Computed values

- the reaction Ti(CH3)Cl2* → Ti(CH3)Cl* + Cl* on Si/Ti-terminated Ti5Si3(0001): r2SCAN+rVV10//rev-vdW-DF2 (remark: this method puts whole depositions too far uphill; run without spin, with rev-vdW-DF2's change with spin added; the program warned about an electronic state) reaction energy relative to isolated adsorbed species, without coadsorbate interactions -0.54 eV
- chlorinated α-Al2O3(0001) (5.1 terminal Cl/nm², 5.1 bridging OH/nm²), N atom (in C6H18N3Zr; bonded to 2 C and Zr; one of 2 alike) of the adsorbed product of the step O-H* + Zr(NMe2)4 → O-Zr(NMe2)3* + HNMe2, coverage 0.73 per nm²: HSE06 ΔSCF on r2SCAN+rVV10 geometries (remark: not checked against measurements; the product may have lower forms) ΔBE(N 1s) relative to N bound to 2 C and Zr in Zr(NMe2)4(g) 2.07 eV
- rearranged form of fluorinated β-Ga2O3(010), with terminal F and bridging F, recoil ejection of O from the surface, kick along the outward normal to the O atom, which has 3 O-Ga bonds to the surface and lies 1.75 Å below the highest atom, 1.37 nm² cell at 0 K, one trajectory after a recoil of 9.664 eV: r2SCAN molecular dynamics sphere-integrated magnetic moment on the O after 5.08 fs 0.00 Bohr magnetons, sphere-integrated magnetic moment on the O after 10.68 fs 0.00 Bohr magnetons, sphere-integrated magnetic moment on the O after 16.34 fs 0.00 Bohr magnetons, sphere-integrated magnetic moment on the O after 25.75 fs 1.17 Bohr magnetons, sphere-integrated magnetic moment on the O after 38.05 fs 1.34 Bohr magnetons, sphere-integrated magnetic moment on the O after 53.85 fs 1.47 Bohr magnetons
- 4H-SiC in P63mc, P on C's site next to vanadium (V, which isn't a vacancy) on Si's site, 4H polytype, charge +1, spin 1/2, on the quasi-cubic site of C and the quasi-cubic site of Si, about Cs symmetry, nucleus: Si with 4 C at 1.86 to 1.89 Å, 3.22 Å from the atom with the most spin, mean of 2 alike: DD-PBE0 on HSE06 geometries (remark: the isotropic part lacks core polarization) ²⁹Si Fermi contact term -9.07 MHz, axial component b of the ²⁹Si hyperfine tensor (A∥ = a + 2b) -0.89 MHz
- amorphous In-Ga oxide (In:Ga = 1:2), Ga atom (neighbours O at 1.86, 1.91 and 1.96 Å; nearest metal In at 3.08 Å; 1.82 Å from the defect) with the most spin in its sphere at an O vacancy with one H 3.7 Å away (charge 0; as H on metal; the missing O was bonded to 3 Ga; the metals nearest to the vacant site are Ga at 1.8 Å, Ga at 1.9 Å, In at 2.7 Å, Ga at 2.9 Å and Ga at 3.8 Å): LAK on r2SCAN geometries (remark: a learned potential made the glass; this form is never the stable one in HSE06) Ns↑ − Ns↓ in the atom's PAW sphere 0.137 electrons, p-orbital spin population in the atom's PAW sphere 0.102 electrons, l = 2 spin population in the atom's PAW augmentation sphere 0.000 electrons
- rutile SnO2 in P42/mnm, Ir on Sn's site, charge +1, spin 1, about D2h symmetry, nucleus: Sn with 6 O at 2.06 to 2.08 Å, 5.87 Å from the atom with the most spin, mean of 4 alike: HSE06 (remark: the isotropic part lacks core polarization) smallest-magnitude ¹¹⁹Sn A-tensor principal component 2.19 MHz, principal ¹¹⁹Sn hyperfine coupling constant of intermediate magnitude 3.18 MHz, principal ¹¹⁹Sn hyperfine coupling constant of largest magnitude 3.19 MHz
- amorphous InGaZnO_x (In/Ga/Zn molar ratio 2/1/3), In atom (bonded to 5 O; 3.11 Å from the defect) at an O vacancy (charge 0; the missing O was bonded to 2 In and 1 Zn; nearest metals In at 1.7 Å, In at 2.2 Å, Zn at 2.4 Å, In at 3.0 Å and In at 3.1 Å): LAK on r2SCAN geometries (remark: such values missed their lab check, which had only other elements; a learned potential made the glass) ¹¹⁵In NMR quadrupolar coupling parameter C_Q -287 MHz
- unmodified AlN (10-10) surface, ordered monolayer of the amine C12H27N (R-NH2 → RNH2*, R = dodecyl), 3.24 molecules per nm², 1 per cell: rev-vdW-DF2 (remark: this kind of calculation missed its lab check; protons moved, so the layer isn't quite the equation's product) adlayer thickness from the outermost atom of the uncoated surface to that of the adsorbates, disregarding hydrogen 10.6 angstrom
- surface reaction Al(CH3CH(CH2)CH3)(C5H5)* → Al(CH3CH(CH2)CH3)* + C5H5* on IrAl(110) (Al/Ir termination): harmonic transition-state theory on rev-vdW-DF2 (remark: this method missed its lab check on barriers; an adsorbate's ring lies on the surface, and has nearly left its metal; the saddle is mainly another motion than the bond's breaking) log10 of the forward rate coefficient in s⁻¹ at 200 °C 5.5, log10 of the forward rate coefficient in s⁻¹ at 300 °C 7.0, log10 of the forward rate coefficient in s⁻¹ at 400 °C 8.0
- a Ge vacancy near the interface of HfO2 on Ge(001), 7.5 Å into the Ge from interface 1, the upper (001) face of Ge against HfO2, at a site bonded to 4 Ge, Fermi level at the VBM of Ge, against Ge: r2SCAN (remark: one site in one model; not converged with the cell's size; not checked against measurements) formation energy of the -1 charge state 2.80 eV, formation energy of the -2 charge state 2.85 eV
- CoSi in P213, free-standing 0.62 nm thick (110) film, 12 atomic layers, both faces Si-terminated and cut 0.58 Å above the next Co/Si layer, with 3.7 F atoms/nm² adsorbed in an ordered layer on the top face: r2SCAN (remark: not checked against measurements; magnetic here, unlike the bulk, perhaps spuriously) [E(slab + n F) − E(slab) − (n/2) E(F2)]/n without ZPE -3.92 eV
- fluorinated m-HfO2(001) with 7.6 bridging F/nm², reacted HCl (split into Cl (on Hf) and H (on O)), coverage 0.95 per nm²: r2SCAN on r2SCAN+rVV10 geometries (remark: one of several forms of this termination; the surface is metastable, as it has a lower form; other products may be lower) E_vac(with adsorbate) − E_vac(without adsorbate) 0.24 eV